Calculated properties

α-NiK$_{3}$O$_{2}$ was studied in DFT (r2SCAN), where its density-of-states mass of conduction electrons equals 6.8 m0, its CB effective density of states at 300 K equals 4.5e+20 cm⁻³, its energy difference from the first conduction band to the next with the same spin equals 0.00 eV, its ΔE from CBM to opposite-spin CBM equals 0.54 eV, its DOS effective mass m*$_{DOS}$ (holes) equals 17 m0 and its effective density of states in the valence band at 300 K equals 1.8e+21 cm⁻³.